Relaxed structures from a DFT study of interstitial H near the interface of SiO2 on the polar faces of Al0.25Ga0.75N

They can include metastable forms and reference structures, such as a clean host or a free molecule. Learned potentials proposed many of the starting structures, and made any amorphous part.

A periodic cell (Al20Ga59H7N75O73Si33, net moment 1 μB), relaxed in HSE06:
267
Lattice="11.4786 0 0 -0.4415 11.4701 0 0.8757 -0.6175 24.9292" pbc="T T T"
N 2.28 8.843 0.436
N 8.476 7.185 0.482
N 4.601 11.063 0.574
N 9.38 4.162 0.672
N 6.22 4.899 0.731
N 3.274 5.722 0.702
N 0.139 6.45 0.69
N 5.405 7.935 0.67
N 1.011 3.399 0.836
N 10.734 9.566 0.834
N 7.761 10.321 0.833
N 1.854 0.415 0.864
N 10.348 1.141 0.92
N 7.2 1.909 0.855
N 4.108 2.705 0.945
Ga 8.007 5.412 1.232
Ga 1.9 7.036 1.244
Ga 10.273 7.716 1.216
Ga 4.074 9.3 1.195
Ga 6.77 0.089 1.328
Ga 3.722 0.854 1.286
Ga 11.131 4.704 1.319
Ga 7.197 8.514 1.287
Al 1.03 10.067 1.267
Al 0.568 1.662 1.442
Ga 8.986 2.399 1.387
Ga 2.762 3.983 1.409
Al 4.997 6.178 1.356
Al 9.464 10.86 1.415
Ga 5.885 3.177 1.482
N 8.005 5.454 3.22
N 1.945 7.02 3.231
N 10.247 7.727 3.197
N 7.129 8.489 3.233
N 4.081 9.233 3.195
N 1.075 9.99 3.187
N 6.744 0.098 3.278
N 3.7 0.866 3.261
N 0.598 1.657 3.304
N 8.945 2.414 3.329
N 2.778 4.01 3.342
N 11.141 4.7 3.265
N 4.977 6.225 3.255
N 9.416 10.8 3.291
N 5.881 3.215 3.392
Ga 1.925 0.343 3.843
Ga 0.14 6.488 3.848
Al 5.394 7.993 3.839
Ga 10.754 9.507 3.834
Ga 10.294 1.134 3.897
Ga 7.18 1.884 3.941
Ga 4.093 2.667 3.918
Ga 1.002 3.45 3.925
Ga 9.364 4.218 3.9
Al 6.288 4.984 3.896
Al 3.233 5.759 3.888
Ga 8.479 7.226 3.861
Al 2.361 8.763 3.851
Ga 7.624 10.28 3.878
Ga 4.542 11.028 3.886
N 5.38 8.029 5.749
N 1.908 0.355 5.789
N 10.282 1.12 5.833
N 9.409 4.222 5.846
N 6.284 4.981 5.789
N 3.197 5.77 5.791
N 0.156 6.463 5.825
N 8.479 7.246 5.81
N 2.378 8.747 5.775
N 10.741 9.518 5.798
N 7.576 10.314 5.834
N 4.557 11.019 5.85
N 7.156 1.853 5.875
N 4.079 2.667 5.856
N 0.963 3.457 5.856
Al 6.721 0.103 6.437
Ga 3.67 0.863 6.444
Ga 0.579 1.633 6.434
Ga 8.946 2.406 6.429
Ga 2.749 3.974 6.436
Al 11.149 4.708 6.429
Al 1.897 6.998 6.4
Ga 10.259 7.736 6.401
Al 4.117 9.263 6.418
Ga 1.036 10.039 6.376
Ga 9.38 10.792 6.387
Ga 5.859 3.198 6.464
Ga 8.037 5.46 6.478
Ga 4.974 6.254 6.482
Ga 7.137 8.511 6.457
N 6.691 0.143 8.328
N 8.941 2.388 8.347
N 11.143 4.687 8.311
N 1.893 6.992 8.302
N 10.175 7.696 8.342
N 4.187 9.241 8.328
N 1.27 10.175 8.324
N 9.318 10.797 8.317
N 3.664 0.935 8.396
N 0.602 1.59 8.375
N 5.827 3.239 8.417
N 2.776 3.94 8.373
N 7.971 5.404 8.428
N 7.103 8.481 8.423
N 5.019 6.249 8.477
Al 4.091 2.709 8.933
Ga 0.093 6.477 8.929
H 0.482 9.941 8.912
Al 1.963 0.465 9.017
Ga 10.268 1.109 8.953
Ga 7.167 1.927 9.001
Ga 0.993 3.413 9.002
Ga 9.38 4.164 8.996
Ga 3.229 5.704 9.033
Ga 2.441 8.746 8.952
Ga 7.516 10.319 8.966
Ga 4.515 11.058 8.995
Al 6.265 4.944 9.128
Ga 8.399 7.158 9.08
Al 5.399 8.006 9.13
Ga 10.156 9.365 9.174
N 10.251 1.129 10.848
N 4.05 2.725 10.778
N 11.593 6.519 10.84
N 1.907 0.41 10.915
N 7.216 1.921 10.941
N 0.953 3.344 10.936
N 9.395 4.119 10.906
N 2.316 8.734 10.865
N 7.612 10.313 10.872
N 3.152 5.747 11.017
N 8.472 7.222 11.009
N 10.628 9.552 10.964
N 4.482 11.031 10.97
N 6.273 4.931 11.088
N 5.327 8.075 11.093
Al 1.83 7.003 11.209
Ga 3.7 0.968 11.378
Ga 6.72 0.135 11.51
Al 0.511 1.575 11.498
Al 8.977 2.383 11.525
Ga 11.162 4.697 11.493
Ga 9.338 10.869 11.549
Ga 5.786 3.083 11.592
Ga 2.705 3.902 11.643
Ga 7.178 8.551 11.646
Ga 8.118 5.4 11.674
Ga 10.261 7.731 11.731
Al 3.937 9.322 11.677
Ga 1.005 10.056 11.711
Ga 4.939 6.234 11.787
O 11.698 1.108 13.14
O 5.172 2.063 13.067
O 9.245 2.166 13.223
H 2.758 3.756 13.164
O 11.385 5.181 13.22
H 10.457 7.862 13.242
O 3.126 9.535 13.237
O 6.904 -0.133 13.264
O 8.71 5.272 13.376
O 7.597 8.922 13.393
O 4.989 6.134 13.614
O 9.097 11.087 13.61
Si 10.284 1.152 13.907
Si 7.536 10.408 13.987
Si 10.104 5.248 14.182
Si 5.291 2.255 14.679
Si 3.194 9.188 14.828
O 6.428 3.422 14.885
Si 4.226 6.286 15.027
O 3.303 7.601 14.982
O 3.798 2.6 15.208
O 10.242 4.001 15.198
O 3.126 5.104 15.216
O 10.124 6.548 15.182
O 4.559 9.901 15.246
O 5.73 0.976 15.546
O 10.618 1.463 15.454
O 7.098 10.51 15.54
O 1.227 3.171 15.678
Si 2.765 3.663 15.84
O 1.94 9.577 15.809
Si 11.132 2.932 15.986
O 7.85 5.525 15.979
Si 5.564 10.917 15.956
Si 7.216 4.015 16.171
O 5.205 6.42 16.35
Si 9.02 6.643 16.34
O 8.697 8.236 16.59
O 10.951 9.68 16.698
O 8.253 2.941 16.787
Si 1.025 9.419 17.149
O 6.076 4.176 17.314
O 3.028 3.77 17.41
Si 9.514 9.38 17.417
O 5.253 10.687 17.505
O 10.735 3.039 17.562
Si 5.707 5.692 17.733
O 9.574 6.162 17.784
O 8.604 10.692 17.753
O 1.126 7.97 17.927
Si 9.201 2.929 18.112
O 1.508 10.565 18.215
O 7.024 6.242 18.558
Si 3.193 4.619 18.751
O 4.468 5.623 18.754
O 9.063 1.564 18.939
O 9.95 8.891 18.904
Si 5.537 -0.387 19.049
O 1.907 5.575 18.951
Si 8.542 5.748 18.962
Si 8.573 0.042 19.095
O 8.716 4.137 19.094
O 4.577 0.917 19.186
Si 1.459 7.093 19.272
O 7.02 0.054 19.458
Si 1.769 -0.352 19.735
O 3.438 3.458 19.834
O 4.567 9.752 19.841
O 2.153 1.204 19.934
O 2.687 7.849 20.002
Si 3.627 1.882 20.096
Si 10.068 9.821 20.231
O 11.291 10.858 20.186
O 9.013 6.473 20.321
O 11.679 6.874 20.299
O 8.785 10.768 20.377
Si 3.349 9.135 20.719
O 2.246 10.31 20.787
Si 10.29 7.112 21.083
O 10.184 8.701 21.367
O 4.322 1.925 21.548
O 5.768 -0.235 22.108
O 3.657 8.682 22.258
Si 5.231 1.176 22.62
O 10.152 6.462 22.6
O 6.163 8.638 23.148
O 5.351 4.208 23.214
O 1.562 7.315 23.234
O 11.485 4.261 23.284
O 2.751 4.716 23.328
O 10.182 1.921 23.375
O 6.425 1.951 23.398
O 8.775 4.112 23.371
O 7.408 6.264 23.385
O 1.535 0.884 23.505
O 4.681 6.619 23.53
O 8.74 8.335 23.547
Si 2.693 8.39 23.543
Ga 6.009 10.37 23.519
O 8.191 -0.56 23.574
O 10.325 10.357 23.636
Ga 7.012 3.732 23.712
Ga 1.183 5.575 23.661
Si 8.965 6.752 23.667
O 1.989 9.868 23.669
O 4.114 0.655 23.755
Si 10.199 3.465 23.784
Si 4.2 5.087 23.828
Si 6.154 7.237 23.822
Ga 11.266 0.601 23.866
Si 2.699 -0.053 24.035
Si 8.852 9.858 23.994
H 1.914 2.762 24.742
H 11.557 9.049 24.744
H 8.035 1.264 24.761
H 5.084 2.133 24.864

A periodic cell (Al20Ga59H7N75O73Si33, charge -1), relaxed in HSE06:
267
Lattice="11.4786 0 0 -0.4415 11.4701 0 0.8757 -0.6175 24.9292" pbc="T T T"
N 2.292 8.837 0.435
N 8.492 7.176 0.488
N 4.616 11.06 0.584
N 9.395 4.158 0.688
N 6.235 4.886 0.738
N 3.29 5.707 0.702
N 0.155 6.442 0.698
N 5.42 7.93 0.677
N 1.018 3.39 0.843
N 10.74 9.562 0.835
N 7.773 10.329 0.84
N 1.873 0.418 0.862
N 10.361 1.135 0.932
N 7.214 1.901 0.879
N 4.133 2.681 0.949
Ga 10.293 7.709 1.244
Ga 4.087 9.296 1.212
Ga 3.739 0.838 1.329
Ga 8.02 5.407 1.261
Ga 1.916 7.026 1.261
Ga 7.22 8.514 1.298
Al 1.037 10.067 1.268
Ga 6.779 0.082 1.367
Ga 9.001 2.395 1.417
Ga 2.78 3.958 1.406
Ga 11.147 4.702 1.351
Al 5.013 6.167 1.366
Al 9.476 10.855 1.439
Al 0.582 1.654 1.463
Ga 5.9 3.171 1.513
N 8.02 5.45 3.243
N 1.968 7.01 3.227
N 10.277 7.716 3.215
N 7.169 8.486 3.229
N 4.096 9.221 3.193
N 1.079 9.993 3.171
N 6.755 0.085 3.31
N 3.719 0.841 3.291
N 0.612 1.644 3.32
N 2.795 3.975 3.328
N 11.161 4.699 3.291
N 4.997 6.214 3.252
N 9.43 10.798 3.306
N 8.959 2.409 3.354
N 5.897 3.21 3.418
Al 5.429 7.988 3.834
Ga 1.937 0.325 3.875
Ga 10.31 1.125 3.929
Ga 4.109 2.647 3.949
Ga 1.021 3.439 3.943
Ga 9.381 4.217 3.933
Al 6.299 4.986 3.941
Al 3.249 5.729 3.88
Ga 0.181 6.488 3.906
Ga 8.51 7.223 3.893
Al 2.361 8.767 3.852
Ga 10.771 9.502 3.858
Ga 7.647 10.272 3.915
Ga 4.556 10.993 3.947
Ga 7.192 1.873 3.978
N 3.205 5.671 5.742
N 5.483 8.044 5.7
N 2.329 8.796 5.729
N 1.916 0.355 5.819
N 6.293 4.993 5.83
N 8.535 7.244 5.841
N 10.744 9.521 5.803
N 10.298 1.119 5.86
N 7.168 1.838 5.908
N 4.104 2.622 5.885
N 0.973 3.439 5.871
N 9.431 4.225 5.875
N 0.228 6.466 5.873
N 7.613 10.32 5.867
N 4.573 10.954 5.904
Ga 2.767 3.937 6.437
Al 11.185 4.716 6.449
Ga 10.32 7.734 6.446
Ga 1.031 10.04 6.422
Ga 9.41 10.787 6.437
Al 6.732 0.073 6.479
Ga 3.696 0.809 6.473
Ga 0.595 1.629 6.459
Ga 8.961 2.406 6.451
Ga 5.875 3.205 6.486
Ga 8.049 5.471 6.512
Ga 4.92 6.326 6.516
Al 2.063 7.021 6.47
Ga 7.18 8.508 6.473
Al 4.097 9.109 6.482
H 3.66 7.512 7.116
N 11.163 4.661 8.335
N 6.749 0.116 8.377
N 3.654 0.893 8.436
N 0.628 1.584 8.404
N 8.962 2.388 8.371
N 5.852 3.225 8.447
N 2.799 3.921 8.383
N 1.871 6.947 8.409
N 10.246 7.769 8.396
N 7.115 8.483 8.449
N 4.18 9.281 8.422
N 1.047 10.089 8.402
N 9.416 10.773 8.376
N 8.026 5.44 8.47
N 5.076 6.227 8.546
Al 4.102 2.683 8.935
Ga 0.071 6.457 8.94
Ga 2.383 8.765 8.905
Al 1.932 0.369 9.005
Ga 10.291 1.106 8.956
Ga 7.194 1.91 9.013
Ga 1.022 3.398 9.021
Ga 9.401 4.165 9.012
Ga 3.279 5.685 9.03
Ga 10.751 9.531 9.037
Ga 7.633 10.281 8.987
Ga 4.554 11.058 9.028
Al 6.316 4.944 9.147
Ga 8.486 7.24 9.093
Al 5.404 8.009 9.155
N 4.071 2.722 10.783
N 10.281 1.119 10.863
N 9.418 4.106 10.929
N 11.593 6.487 10.869
N 2.334 8.703 10.854
N 7.665 10.294 10.91
N 1.952 0.383 10.962
N 7.243 1.914 10.964
N 0.978 3.314 10.97
N 3.187 5.721 11.025
N 8.507 7.241 11.04
N 10.784 9.573 11.041
N 4.514 11.031 11.027
N 6.306 4.925 11.117
Al 1.85 6.953 11.096
N 5.327 8.082 11.155
Ga 3.756 0.982 11.421
Ga 6.772 0.121 11.52
Al 0.527 1.549 11.529
Al 9.005 2.371 11.54
Ga 11.182 4.674 11.518
Ga 1.12 10.045 11.469
Ga 9.405 10.834 11.503
Ga 5.812 3.08 11.585
Ga 2.731 3.895 11.652
Ga 8.148 5.407 11.668
Ga 10.302 7.735 11.728
Ga 7.197 8.544 11.679
Al 3.924 9.335 11.67
Ga 4.958 6.22 11.796
O 5.128 2.05 13.06
O 2.777 9.678 13.139
O 11.716 0.975 13.153
O 9.311 2.146 13.234
H 2.776 3.756 13.175
H 10.502 7.871 13.247
O 6.941 -0.065 13.289
O 11.383 5.129 13.26
O 8.7 5.272 13.387
O 7.537 8.929 13.443
O 4.977 6.084 13.633
O 9.092 11.054 13.709
Si 10.302 1.095 13.929
Si 7.515 10.421 14.022
Si 10.089 5.241 14.192
Si 5.245 2.297 14.662
Si 3.053 9.278 14.72
O 6.404 3.448 14.834
O 3.304 7.7 14.785
Si 4.17 6.351 14.996
O 4.42 10.062 14.993
O 3.764 2.703 15.179
O 10.18 4.012 15.237
O 3.031 5.214 15.25
O 10.108 6.551 15.185
O 10.643 1.466 15.466
O 5.666 1.039 15.575
O 6.969 10.495 15.555
O 1.182 3.226 15.688
Si 2.715 3.739 15.829
O 1.887 9.581 15.814
O 7.786 5.578 15.944
Si 5.432 10.944 15.878
Si 11.093 2.949 16
Si 7.16 4.066 16.124
Si 8.977 6.665 16.312
O 5.101 6.524 16.356
O 8.658 8.259 16.551
O 10.922 9.674 16.668
O 8.182 2.993 16.77
O 5.99 4.241 17.235
Si 0.98 9.415 17.158
O 2.991 3.795 17.401
Si 9.48 9.396 17.377
O 4.995 10.608 17.389
O 10.669 3.039 17.575
Si 5.63 5.744 17.705
O 8.603 10.733 17.673
O 9.504 6.184 17.767
O 1.088 7.96 17.916
Si 9.123 2.957 18.096
O 1.447 10.558 18.23
O 6.954 6.272 18.532
Si 3.146 4.621 18.754
O 4.413 5.635 18.752
Si 5.417 -0.427 18.938
O 8.941 1.586 18.907
Si 8.47 5.775 18.944
O 9.896 8.916 18.87
Si 8.499 0.046 19.006
O 1.849 5.563 18.965
O 4.505 0.907 19.117
O 8.641 4.164 19.081
O 6.929 -0.018 19.255
Si 1.404 7.086 19.272
Si 1.706 -0.36 19.755
O 3.393 3.444 19.819
O 4.478 9.75 19.802
O 2.118 1.187 19.961
O 2.635 7.831 20
Si 3.598 1.867 20.078
Si 9.986 9.844 20.203
O 11.214 10.879 20.181
O 8.944 6.497 20.302
O 11.608 6.898 20.277
O 8.69 10.782 20.304
Si 3.292 9.12 20.718
O 2.166 10.275 20.797
Si 10.222 7.129 21.071
O 10.091 8.721 21.336
O 4.356 1.902 21.495
O 5.786 -0.252 22.103
O 3.643 8.667 22.241
Si 5.246 1.164 22.599
O 10.119 6.469 22.576
O 5.364 4.205 23.212
O 1.565 7.312 23.237
O 6.156 8.638 23.157
O 11.479 4.282 23.286
O 2.764 4.714 23.323
O 6.436 1.945 23.373
O 10.209 1.926 23.38
O 8.783 4.103 23.378
O 7.411 6.264 23.39
O 1.542 0.874 23.5
O 4.688 6.615 23.533
Ga 6.02 10.373 23.538
O 8.203 -0.562 23.565
O 8.743 8.336 23.568
Si 2.701 8.382 23.553
O 10.332 10.358 23.624
O 4.117 0.668 23.725
Ga 7.021 3.72 23.729
Ga 1.199 5.571 23.683
Si 8.964 6.751 23.683
O 2.013 9.869 23.671
Si 10.21 3.467 23.802
Si 4.213 5.081 23.835
Si 6.158 7.238 23.836
Ga 11.277 0.598 23.888
Si 2.715 -0.05 24.039
Si 8.863 9.863 24.006
H 1.907 2.751 24.749
H 11.551 9.039 24.746
H 8.051 1.252 24.785
H 5.116 2.088 24.868

A periodic cell (Al20Ga59H7N75O73Si33, charge -1), relaxed in HSE06:
267
Lattice="11.4786 0 0 -0.4415 11.4701 0 0.8757 -0.6175 24.9292" pbc="T T T"
N 2.29 8.848 0.436
N 8.481 7.192 0.486
N 4.606 11.078 0.588
N 9.383 4.168 0.674
N 6.226 4.904 0.749
N 3.283 5.722 0.713
N 0.148 6.451 0.693
N 5.414 7.936 0.685
N 1.026 3.397 0.849
N 10.741 9.575 0.828
N 7.761 10.33 0.833
N 1.863 0.422 0.864
N 10.359 1.153 0.924
N 7.206 1.916 0.87
N 4.115 2.705 0.97
Ga 10.282 7.721 1.226
Ga 4.087 9.309 1.209
Ga 3.723 0.857 1.329
Ga 11.139 4.699 1.325
Ga 8.015 5.421 1.257
Ga 1.908 7.039 1.261
Ga 7.207 8.52 1.312
Al 1.038 10.073 1.277
Ga 6.776 0.096 1.355
Ga 8.993 2.406 1.406
Ga 2.772 3.989 1.444
Al 5 6.182 1.385
Al 9.468 10.87 1.415
Al 0.58 1.661 1.468
Ga 5.891 3.182 1.51
N 8.013 5.464 3.239
N 1.954 7.027 3.228
N 10.258 7.727 3.188
N 4.108 9.243 3.188
N 1.086 9.989 3.179
N 6.753 0.104 3.296
N 3.7 0.865 3.295
N 0.612 1.645 3.325
N 8.949 2.418 3.341
N 11.145 4.682 3.257
N 4.98 6.231 3.282
N 7.148 8.494 3.251
N 9.413 10.816 3.277
N 5.886 3.221 3.417
N 2.786 4.021 3.372
Ga 0.147 6.476 3.849
Ga 10.754 9.518 3.83
Ga 1.926 0.316 3.902
Ga 10.301 1.135 3.918
Ga 1.008 3.444 3.948
Ga 9.371 4.222 3.919
Al 6.296 4.993 3.928
Al 3.226 5.78 3.94
Ga 8.508 7.236 3.903
Al 5.411 8.001 3.863
Al 2.386 8.772 3.855
Ga 7.64 10.287 3.906
Ga 4.554 11.031 3.916
Ga 7.188 1.888 3.968
Ga 4.095 2.67 3.956
N 2.477 8.773 5.728
N 10.698 9.562 5.743
N 1.905 0.303 5.843
N 10.287 1.136 5.848
N 6.295 4.992 5.819
N 3.171 5.809 5.842
N 0.145 6.384 5.779
N 8.53 7.261 5.846
N 5.421 8.036 5.77
N 7.164 1.857 5.899
N 4.081 2.666 5.891
N 0.974 3.434 5.874
N 9.406 4.218 5.861
N 7.587 10.326 5.857
N 4.585 11.034 5.876
Ga 8.954 2.413 6.447
Al 11.155 4.687 6.43
Al 4.145 9.269 6.421
Ga 9.394 10.803 6.411
Al 6.741 0.105 6.472
Ga 3.661 0.843 6.467
Ga 0.597 1.609 6.452
Ga 5.867 3.205 6.485
Ga 2.749 3.998 6.455
Ga 8.061 5.488 6.507
Ga 4.965 6.269 6.498
Al 1.806 7.1 6.479
Ga 10.37 7.766 6.454
Ga 7.177 8.511 6.483
Ga 1.015 9.911 6.472
H 0.653 8.248 7.133
N 11.16 4.682 8.321
N 4.157 9.236 8.346
N 6.736 0.119 8.367
N 3.658 0.897 8.431
N 0.616 1.607 8.398
N 8.954 2.398 8.368
N 5.846 3.236 8.443
N 2.799 3.915 8.393
N 1.958 6.924 8.429
N 10.207 7.758 8.413
N 9.404 10.785 8.352
N 8.011 5.444 8.461
N 5.056 6.249 8.499
N 7.106 8.491 8.451
N 1.047 10.142 8.479
Ga 10.285 1.112 8.948
Al 4.104 2.682 8.938
Ga 0.089 6.483 8.923
Ga 2.359 8.772 8.901
Al 1.927 0.412 9.003
Ga 7.188 1.916 9.012
Ga 1.011 3.415 9.014
Ga 9.397 4.179 9.006
Ga 10.728 9.53 9.009
Ga 7.63 10.289 8.978
Ga 4.541 11.037 9.002
Al 6.308 4.957 9.134
Ga 3.291 5.662 9.053
Ga 8.472 7.238 9.101
Al 5.4 8.014 9.14
N 4.073 2.719 10.788
N 10.278 1.13 10.856
N 9.417 4.118 10.923
N 0.128 6.503 10.852
N 2.336 8.72 10.863
N 7.657 10.301 10.898
N 1.944 0.413 10.959
N 7.241 1.917 10.959
N 0.976 3.333 10.962
N 3.199 5.719 11.047
N 8.499 7.238 11.045
N 10.744 9.576 11.012
N 4.509 11.02 10.996
N 6.301 4.933 11.104
Al 1.864 6.961 11.095
N 5.327 8.082 11.131
Ga 1.071 10.063 11.328
Ga 3.752 0.972 11.399
Ga 6.763 0.122 11.509
Al 0.521 1.574 11.525
Al 9.003 2.381 11.533
Ga 11.182 4.694 11.505
Ga 9.391 10.848 11.502
Ga 5.814 3.086 11.587
Ga 2.729 3.892 11.662
Ga 8.145 5.411 11.674
Ga 10.299 7.741 11.715
Ga 7.196 8.548 11.669
Al 3.935 9.33 11.694
Ga 4.965 6.228 11.805
O 11.716 1.016 13.15
O 5.169 2.068 13.072
O 9.297 2.16 13.23
H 2.77 3.72 13.183
O 11.385 5.15 13.245
H 10.509 7.874 13.232
O 2.942 9.612 13.194
O 6.922 -0.098 13.276
O 8.703 5.264 13.393
O 7.558 8.926 13.431
O 5.008 6.12 13.639
O 9.097 11.07 13.667
Si 10.3 1.116 13.919
Si 7.529 10.419 14.005
Si 10.098 5.245 14.19
Si 5.283 2.287 14.677
Si 3.131 9.243 14.778
O 6.426 3.448 14.871
O 3.325 7.662 14.908
Si 4.216 6.326 15.024
O 4.494 10.004 15.119
O 3.794 2.657 15.202
O 10.218 4.016 15.233
O 3.093 5.167 15.239
O 10.119 6.555 15.183
O 10.643 1.468 15.459
O 5.717 1.024 15.575
O 7.044 10.513 15.552
O 1.216 3.205 15.685
Si 2.752 3.708 15.836
O 1.915 9.587 15.814
Si 5.51 10.943 15.922
Si 11.123 2.944 15.994
O 7.826 5.558 15.977
Si 7.2 4.045 16.16
Si 9.008 6.66 16.331
O 5.167 6.472 16.37
O 8.684 8.253 16.577
O 10.94 9.685 16.689
O 8.231 2.971 16.788
Si 1.007 9.425 17.157
O 6.048 4.208 17.293
O 3.02 3.79 17.409
Si 9.502 9.394 17.403
O 5.134 10.65 17.453
O 10.718 3.036 17.573
Si 5.682 5.719 17.734
O 8.607 10.718 17.721
O 9.552 6.182 17.78
O 1.11 7.973 17.927
Si 9.179 2.946 18.111
O 1.484 10.57 18.224
O 7.002 6.259 18.56
Si 3.178 4.626 18.757
O 4.452 5.63 18.767
O 9.016 1.58 18.933
O 9.928 8.91 18.892
Si 5.485 -0.401 19
O 1.886 5.577 18.956
Si 8.523 5.767 18.96
Si 8.544 0.051 19.061
O 8.7 4.157 19.093
O 4.546 0.918 19.155
Si 1.44 7.096 19.275
O 6.982 0.03 19.366
Si 1.745 -0.351 19.748
O 3.416 3.456 19.83
O 4.532 9.757 19.828
O 2.143 1.2 19.954
O 2.673 7.845 19.998
Si 3.62 1.88 20.093
Si 10.036 9.838 20.223
O 11.258 10.878 20.183
O 8.993 6.493 20.317
O 11.655 6.889 20.295
O 8.744 10.778 20.349
Si 3.329 9.131 20.724
O 2.211 10.293 20.791
Si 10.269 7.126 21.087
O 10.157 8.718 21.356
O 4.352 1.925 21.524
O 5.769 -0.237 22.118
O 3.657 8.672 22.25
Si 5.241 1.181 22.622
O 10.138 6.474 22.596
O 5.356 4.208 23.224
O 1.569 7.322 23.235
O 6.154 8.648 23.175
O 11.48 4.284 23.282
O 2.761 4.721 23.332
O 10.2 1.935 23.367
O 6.437 1.955 23.393
O 8.774 4.113 23.372
O 7.41 6.275 23.391
O 1.541 0.882 23.495
O 4.687 6.619 23.54
O 8.742 8.348 23.545
Ga 6.01 10.384 23.545
O 8.193 -0.551 23.566
Si 2.703 8.393 23.554
O 10.323 10.372 23.635
O 4.113 0.686 23.749
Ga 7.016 3.734 23.737
Ga 1.194 5.58 23.677
Si 8.963 6.765 23.68
O 2.015 9.88 23.66
Si 10.201 3.476 23.791
Si 4.208 5.088 23.846
Si 6.156 7.243 23.844
Ga 11.275 0.614 23.881
Si 2.71 -0.042 24.041
Si 8.852 9.87 24
H 11.565 9.054 24.739
H 8.036 1.271 24.776
H 1.942 2.752 24.756
H 5.078 2.125 24.887
